Computed values

At the ωB97X-D3(BJ) level, gaseous CF3C≡CH (name: 3,3,3-trifluoropropyne) shows a Hirshfeld group charge of CH of 0.07 e, a lowest Hirshfeld charge q(C) among C atoms with no bonded H neighbors of -0.10 e, a highest Hirshfeld (stockholder) charge on any C without a bound H of 0.24 e and a Hirshfeld atomic charge of each F of -0.07 e.
At the ωB97X-D3(BJ) level, gaseous HCN⁺ (doublet, cation of: hydrogen cyanide) shows a Hirshfeld group charge of CH of 0.75 e, a Hirshfeld charge on N of 0.25 e, a Hirshfeld ρs(CH group) of 0.41 and a Hirshfeld spin density on N of 0.59.
According to ωB97X-D3(BJ), gaseous HC3N⁻ (doublet, anion of: cyanoacetylene) has a Hirshfeld group charge of CH of -0.33 e, a lowest Hirshfeld charge q(C) among C atoms with no bonded H neighbors of -0.27 e, a highest Hirshfeld (stockholder) charge on any C without a bound H of -0.01 e, a Hirshfeld charge on N of -0.40 e, a Hirshfeld ρs(CH group) of 0.50 and a lowest Hirshfeld spin population on one C atom that bears no H of 0.07.
According to ωB97X-D3(BJ), gaseous c-C5HF7 (name: 1,3,3,4,4,5,5-heptafluorocyclopentene) has a Hirshfeld group charge of CH of 0.03 e, a lowest Hirshfeld charge q(C) among C atoms with no bonded H neighbors of 0.08 e, a highest Hirshfeld (stockholder) charge on any C without a bound H of 0.15 e, a least positive fluorine partial atomic charge (Hirshfeld) of -0.08 e and a maximum Hirshfeld partial charge among the F atoms of -0.04 e.